{"formula": "magnesium selenide (MgSe)", "sg": "P63mc", "xc": "DFT (PBE)", "direction-averaged hole mass mh (harmonic mean) [m₀]": 0.561}
{"formula": "stannic oxide (SnO2)", "sg": "I4/m", "xc": "vdW-DF-cx", "remark": "doubtful", "direction-averaged hole mass mh (harmonic mean) [m₀]": 7.725}
{"formula": "Al3BP4", "sg": "R3m", "case": "in the unit cell of Al3BAs4", "xc": "DFT (PBEsol)", "direction-averaged hole mass mh (harmonic mean) [m₀]": 0.285}
{"formula": "LiCd5O3F5", "sg": "R3m", "case": "(0001) biaxial strain, ε = -0.5%", "xc": "DFT (PBEsol)", "remark": "doubtful", "direction-averaged hole mass mh (harmonic mean) [m₀]": 1.739}
{"formula": "Pb3SnTi2O9", "sg": "Cmmm", "case": "under 4.5 GPa", "xc": "DFT (PBEsol)", "remark": "doubtful", "direction-averaged hole mass mh (harmonic mean) [m₀]": 0.470}
{"formula": "Sn2ScTaO6", "sg": "Fm-3m", "xc": "WC", "direction-averaged hole mass mh (harmonic mean) [m₀]": 0.374}
{"formula": "vacancy-ordered double perovskite rubidium hexachlorostannate", "case": "uniaxial strain ∥ [110]: +3%", "xc": "WC", "remark": "doubtful", "direction-averaged hole mass mh (harmonic mean) [m₀]": 1.488}
{"formula": "In2Ga3Sc3N8", "sg": "Pm", "xc": "DFT (PBEsol)", "direction-averaged hole mass mh (harmonic mean) [m₀]": 0.811}
{"formula": "tetragonal BTO", "sg": "P4mm", "xc": "TPSS", "remark": "doubtful", "direction-averaged hole mass mh (harmonic mean) [m₀]": 1.255}
{"formula": "Li2BiNbO6", "sg": "R3", "case": "+1.5% uniaxial strain along [0001], other dimensions held", "xc": "GLLB-SC", "remark": "doubtful", "direction-averaged hole mass mh (harmonic mean) [m₀]": 2.937}
{"formula": "LaYAl2O6", "sg": "R32", "xc": "PW91", "direction-averaged hole mass mh (harmonic mean) [m₀]": 0.999}
{"formula": "ScInGa2O6", "sg": "R3", "case": "under 6 GPa", "xc": "DFT (PBEsol)", "remark": "doubtful", "direction-averaged hole mass mh (harmonic mean) [m₀]": 2.872}